Simulation summary

With PET-MAD-S 1.6 (machine-learned potential), we obtain for substitutional sulfur on the tellurium site (S_{Te}) (site 1 of 4) in HfZrTa2Te8 [P-3m1] (1 out of 24) (remark: doubtful: it includes the strain energy of another functional's geometry) a substitution energy E_sub of -1.08 eV.
With MACE-MPA-0 (machine-learned potential), we obtain for Pt substituting for Ni (site 1 of 2) in Zr2Ni2P3 [P-1] (1 in 8) a substitution energy E_sub of 0.47 eV.